Tb2SnSe4 (space group P2/m)
functional: HSE06
density: 6.08 g/cm³
energy above competing phases: 48 meV/atom

tetragonal AgCuCdSiTe₄ (space group #82)
functional: r2SCAN
calculated least direct gap: 0.92 eV